Computed values

Formula, Symmetry, System, Functional, Remark, Result
Ca2Ag, -, "(10-10) film, approximately 7 Å thick, with Mg on the outermost Ca sites", DFT (r2SCAN), -, density of states within about 0.2 eV of the Fermi level 0.705 states/eV per atom
orthorhombic ScTe3, #63, "sheet, 1L", N12-SX, -, density of states within about 0.2 eV of the Fermi level 0.172 states/eV per atom
monoclinic NaOsOCl4, #12, "sheet, 2-layer-thick film", optB88-vdW, doubtful, density of states within about 0.2 eV of the Fermi level 0.786 states/eV per atom; largest spin moment on one atom 0.017 μB
monoclinic Ti4Nb2CN5(100), #12, 4.5 Å thick film, HSEsol, doubtful, density of states within about 0.2 eV of the Fermi level 0.316 states/eV per atom
tetragonal NbGeAs(100), #129, 10.7 Å thick film, r2SCAN+D3(BJ), -, density of states within about 0.2 eV of the Fermi level 0.510 states/eV per atom
Au2Ag8Zn, -, "(001) film, roughly 12 angstroms thick, using the ordered phase's crystallographic axes, outermost silver atoms replaced by cadmium", HSEsol, -, density of states within about 0.2 eV of the Fermi level 0.247 states/eV per atom
tetragonal TiTa2NbC4, #99, -, r2SCAN+SOC, -, density of states within about 0.2 eV of the Fermi level 0.326 states/eV per atom
tetragonal CaPt2AlGe(100), #129, 4.1 Å thick film, DFT-PBEsol, doubtful, density of states within about 0.2 eV of the Fermi level 0.446 states/eV per atom